Within r²SCAN, an In atom (with a share of the trapped electrons; neighbours O at 2.11, 2.12, 2.24 and 2.39 Å; nearest metal Ga at 2.65 Å; 3.33 Å from the defect) at interstitial H (charge -1; as a hydroxyl; nearest metals In at 2.4 Å, Ga at 2.4 Å, In at 2.6 Å, In at 2.6 Å and In at 3.1 Å) in amorphous indium-gallium oxide (2:1 In:Ga) (remark: such values missed their lab check, which had only other elements; a learned potential made the glass; metals trap two of the electrons, and in HSE06 such forms are almost never as stable as charge +1; includes a lasting rearrangement of the glass; the sign means little, as η is near 1) is found to have an indium-115 quadrupolar coupling C_Q of 332 MHz and a η_Q of 0.96. An In atom (neighbours O at 2.07, 2.13, 2.17, 2.29 and 2.31 Å; H at 1.87 Å; nearest metal Zn at 3.22 Å; 1.87 Å from the defect) at an O vacancy holding two H (charge 0; as two H on metals; the missing O was bonded to 4 In; nearest metals In at 1.9 Å, In at 2.1 Å, In at 2.4 Å, In at 2.6 Å and In at 3.4 Å) in amorphous indium-zinc oxide (2:1 In:Zn) was studied in r²SCAN (remark: such values missed their lab check, which had only other elements; a learned potential made the glass), where its indium-115 quadrupolar coupling C_Q equals -197 MHz and its η_Q equals 0.80. An In atom (bonded to 6 O; 3.59 Å from the defect) at an O vacancy (charge +2; the missing O was bonded to 2 In and 2 Ga; nearest metals Ga at 2.0 Å, Ga at 2.1 Å, In at 2.6 Å, In at 2.7 Å and In at 3.6 Å) in amorphous In-Ga oxide (In:Ga = 3:1) was studied in r²SCAN (remark: such values missed their lab check, which had only other elements; a learned potential made the glass; the sign means little, as η is near 1), where its indium-115 quadrupolar coupling C_Q equals -128 MHz and its η_Q equals 0.92. Within r2SCAN with semicore states, an In atom (bonded to 5 O at 2.07 to 2.33 Å) in amorphous indium-zinc oxide (5:1 In:Zn) (defect-free, quenched sample 7) (remark: such values missed their lab check, which had only other elements; a learned potential made the glass) is found to have an indium-115 quadrupolar coupling C_Q of 163 MHz.